First-principles data

DFT (PBE) predicts that Mg4SSeTe2 in #6 (pressure: 1.5 GPa) has an a-axis length of 6.011 Å, a unit-cell edge length b of 4.314 Å, a c of 8.710 Å, a crystallographic density Dx of 3.407 g/cc, a mean NN distance of 2.562 Å and an average distance from the Mg site to its 4 nearest neighbors of 2.645 Å.
DFT (PBEsol) gives Ni3Co3Fe2 in #69 an a-axis length of 6.934 Å, a unit-cell edge length b of 6.974 Å, a c of 7.003 Å, a crystallographic density Dx of 9.111 g/cc and a mean NN distance of 2.459 Å.
DFT (PBEsol) gives silicon dioxide in #46 (remark: doubtful) an a-axis length of 9.864 Å and a unit-cell edge length b of 8.614 Å.
DFT (PBEsol) gives CaBaSb4O12 in #162 ((0001) biaxial strain, ε = +0.8%) an a-axis length of 5.347 Å, a c of 10.72 Å, a crystallographic density Dx of 5.356 g/cc, a mean NN distance of 2.072 Å, a shortest Sb–X distance (X in the first shell) of 2.006 Å and a d_max from Sb to its first coordination shell of 2.021 Å.
DFT (PBE) predicts that SnSiGe2 in #160 has an a-axis length of 4.173 Å, a c of 20.53 Å, a crystallographic density Dx of 4.699 g/cc and a mean NN distance of 2.490 Å.
DFT (PBE) gives BaNi2GeSn in I4mm an a-axis length of 4.408 Å, a c of 11.51 Å, a crystallographic density Dx of 6.623 g/cc and a mean NN distance of 2.628 Å.
DFT (PBEsol) gives trigonal Te in P3221 an a-axis length of 4.319 Å, a c of 5.956 Å, a crystallographic density Dx of 6.608 g/cc, a mean NN distance of 2.911 Å and a minimum distance from Te to any other atom of 2.911 Å. Experiment gives it a = 4.457, c = 5.926 Å (α (γSe type), 298 K) and a density of 6.25 g/cm³ (hexagonal chains, 298 K).
DFT (PBE) predicts that Pt3PdSi4 in Pm (-1% uniaxial strain along [100]) has an a-axis length of 5.591 Å, a unit-cell edge length b of 3.607 Å, a c of 6.044 Å, a crystallographic density Dx of 10.95 g/cc, a mean NN distance of 2.438 Å and a shortest Si–X distance (X in the first shell) of 2.428 Å.